DFT results

Crystal  Symmetry  System  Functional  Remark  Orbital MR (B ⊥ I, Bλ = 100 T nm, three-axis average) [%]  Orbital MR (B ⊥ I, Bλ = 1000 T nm, three-axis average) [%]  Longitudinal orbital MR ratio [ρ(B) − ρ(0)]/ρ(0) at Bℓ = 100 T nm, three-axis mean [%]  Longitudinal orbital MR ratio [ρ(B) − ρ(0)]/ρ(0) at Bℓ = 1000 T nm, three-axis mean [%]
SrRh2As2  I4/mmm  r2SCAN structure  LAK + Boltzmann transport with a constant mean free path  not checked against measurements  0.90  33  0.30  10
Ga  Cmcm  structure optimized with r2SCAN, axes chosen so that b > c > a  r2SCAN + Boltzmann transport with a constant mean free path  not checked against measurements; the lattice has imaginary phonons at 295 K in one or more functionals  0.83  25  0.36  9.7
PbTa$_3$S$_6$  P6$_3$/mcm  after r2SCAN structural relaxation  HSE06 + Boltzmann transport with a constant mean free path  not checked against measurements  1.7  37  0.052  0.34
ScRh$_3$  Pm$\bar{3}$m  after r2SCAN structural relaxation  LAK + Boltzmann transport with a constant mean free path  not checked against measurements  0.76  29  0.20  2.7
HfPtAl  P$\bar{6}$2m  after r2SCAN structural relaxation  r2SCAN+SOC + Boltzmann transport with a constant mean free path  not checked against measurements  1.2  34  0.62  14
ZrIrSi  Pnma  r2SCAN structure, axes b < a < c  PBEsol + Boltzmann transport with a constant mean free path  not checked against measurements  1.2  35  0.77  18
La$_3$InC  Pm$\bar{3}$m  after r2SCAN structural relaxation  LAK + Boltzmann transport with a constant mean free path  not checked against measurements  6.9  120  3.8  27
Li$_3$Al$_2$  R$\bar{3}$m  after r2SCAN structural relaxation  LAK + Boltzmann transport with a constant mean free path  not checked against measurements  0.91  18  0.37  13
La4CoCd  F-43m  r2SCAN structure  r2SCAN+SOC + Boltzmann transport with a constant mean free path  not checked against measurements  3.7  93  1.2  15
YNiC$_2$  Amm2  structure optimized with r2SCAN, axes chosen so that c > b > a  HSE06 + Boltzmann transport with a constant mean free path  not checked against measurements; the lattice has imaginary phonons at 295 K in one or more functionals  0.42  20  0.17  10
Zr$_2$PdSb$_3$  P$\bar{4}$m2  after r2SCAN structural relaxation  PBEsol + Boltzmann transport with a constant mean free path  not checked against measurements  2.9  79  1.1  11
Rh$_4$Pb$_5$  Fmmm  structure optimized with r2SCAN, axes chosen so that c > b > a  PBEsol + Boltzmann transport with a constant mean free path  not checked against measurements  5.1  89  2.5  28
Pd3Te2  Cmcm  r2SCAN structure, axes a < c < b  LAK + Boltzmann transport with a constant mean free path  not checked against measurements  2.8  63  1.7  26
AlB2-type TaB$_2$  P6/mmm  after r2SCAN structural relaxation  r2SCAN+SOC + Boltzmann transport with a constant mean free path  not checked against measurements  0.89  24  0.36  12
Ca$_3$Ag$_8$  Im$\bar{3}$m  after r2SCAN structural relaxation  LAK + Boltzmann transport with a constant mean free path  not checked against measurements  7.7  160  5.0  50
LaCu4P3  P4/nmm  r2SCAN structure  r2SCAN + Boltzmann transport with a constant mean free path  not checked against measurements  4.5  74  1.2  12
La$_7$Ni$_{16}$  I$\bar{4}$2m  after r2SCAN structural relaxation  r2SCAN+SOC + Boltzmann transport with a constant mean free path  not checked against measurements  3.9  98  2.0  37
TaH2  Fm-3m  r2SCAN structure  r2SCAN+SOC + Boltzmann transport with a constant mean free path  not checked against measurements  0.46  17  0.11  4.2
CsCl-type RuSi  Pm$\bar{3}$m  after r2SCAN structural relaxation  LAK + Boltzmann transport with a constant mean free path  not checked against measurements  1.9  45  1.5  20
Nb5Si3  I4/mcm  r2SCAN structure  PBEsol + Boltzmann transport with a constant mean free path  not checked against measurements  3.8  71  2.0  28
NbSe$_3$  P2$_1$/m  after r2SCAN structural relaxation, unit cell with b < a < c  HSE06 + Boltzmann transport with a constant mean free path  not checked against measurements; without dispersion, so weakly bound layers or chains may lie too far apart  2.9  170  0.98  26
rock-salt ZrN  Fm$\bar{3}$m  after r2SCAN structural relaxation  r2SCAN + Boltzmann transport with a constant mean free path  not checked against measurements  0.63  9.2  0.42  3.8
Mg3FeAl9Si5  P-62m  r2SCAN structure  LAK + Boltzmann transport with a constant mean free path  not checked against measurements  2.0  66  1.1  22
LiMgPdSb  F$\bar{4}$3m  after r2SCAN structural relaxation  HSE06 + Boltzmann transport with a constant mean free path  not checked against measurements; the lattice has imaginary phonons at 295 K in one or more functionals  3.4  120  2.7  33
cubic Laves phase LaOs$_2$  -  after r2SCAN structural relaxation  r2SCAN+SOC + Boltzmann transport with a constant mean free path  not checked against measurements  1.2  28  0.85  34
NaTl-type LiGa  -  after r2SCAN structural relaxation  HSE06 + Boltzmann transport with a constant mean free path  not checked against measurements  6.7  200  4.1  76
Pb$_2$P$_3$O$_{10}$  Cm  r2SCAN-optimized geometry with lattice parameters c < a < b  LAK + Boltzmann transport with a constant mean free path  not checked against measurements  1.3  34  0.48  14
Chevrel-phase LuMo$_6$Se$_8$  -  after r2SCAN structural relaxation  PBEsol + Boltzmann transport with a constant mean free path  not checked against measurements  1.8  45  0.80  28
Lu3Ir2Ge3  Cmcm  r2SCAN structure, axes a < b < c  LAK + Boltzmann transport with a constant mean free path  not checked against measurements  1.4  39  0.53  9.0
nickeline (NiAs)  -  after r2SCAN structural relaxation  PBEsol + Boltzmann transport with a constant mean free path  not checked against measurements; the lattice has imaginary phonons at 295 K in one or more functionals  0.90  25  0.50  11
Ti$_2$SnC MAX phase  -  after r2SCAN structural relaxation  HSE06 + Boltzmann transport with a constant mean free path  not checked against measurements  0.52  21  0.24  6.3
Li2AuSn2  I41/amd  r2SCAN structure  r2SCAN + Boltzmann transport with a constant mean free path  not checked against measurements  2.7  52  1.0  16